DFT results

Q: What does r²SCAN+rVV10 give for a loss peak (mostly the antisymmetric deformation of CH3 bonded to Si) in the infrared difference spectrum (after less before, reacting groups only, field normal to the surface, 20 cm-1 line width) of the step O-SiMe3* + HfCl4 → O-HfCl3* + SiMe3Cl (earlier: SiMe3(NMe2) binds at O-H and loses NMe2 as HNMe2) on OH-terminated α-cristobalite SiO2(101) with 4.9 single Si-OH groups per nm² (in-plane cell area of 1.6 nm²) (remark: such values missed their lab check in r2SCAN+rVV10; the product may have lower forms)?
A: The harmonic frequency is 1464 1/cm.